DFT results

Within GGA-PBEsol, the (100) surface of orthorhombic ZnSiN2 in Pna21 (7.9 Å film) is found to have an electron affinity of 3.57 eV.
The (010) surface of In2AlPAs2 in Cm (t_film = 6.2 Å) was studied in HSE, where its electron affinity equals 4.53 eV.
Within PBEsol+D3, the (010) surface of orthorhombic perovskite cesium lead bromide (t_film = 9.3 Å) is found to have an electron affinity of 2.70 eV.
Within GGA-PBEsol, the (100) surface of HfTiO4 in C2/m (10.1 Å film) is found to have an electron affinity of 3.66 eV.
Within GGA-PBEsol, the (11-20) surface of ScAlN2 in R-3m (t_film = 4.5 Å) is found to have an electron affinity of 3.47 eV.
Within r2SCAN+D3(BJ), a free-standing 2D crystal of Ga2SeS in P63mc (N = 2 layers) (remark: doubtful) is found to have an electron affinity of 3.57 eV.
Within GGA-PBE, the (010) surface of AlH3 in Pnnm (11.0 Å film) is found to have an electron affinity of 3.36 eV.
The (100) surface of scandium niobate in Pmn21 (t_film = 6.8 Å) was studied in GGA-PBEsol, where its electron affinity equals 3.69 eV.
Within PBE+D3(BJ), a free-standing 2D crystal of Ga2TeSe in P63mc (N = 3 layers) (remark: doubtful) is found to have an electron affinity of 4.81 eV.
The (100) surface of theta-alumina (t_film = 5.8 Å) was studied in HSE06+D3(BJ), where its electron affinity equals 2.39 eV. When Al2O3 (phase not stated) is measured, the electron affinity is 1.92 eV.
Within r²SCAN, the (001) surface of low cristobalite (silica) (t_film = 15.5 Å) is found to have an electron affinity of 3.75 eV. Measurements on SiO2 (phase not stated) find an electron affinity of 0.9 eV.
The (010) surface of InGaAlAs3 in Imm2 (t_film = 4.1 Å) was studied in r²SCAN, where its electron affinity equals 3.75 eV.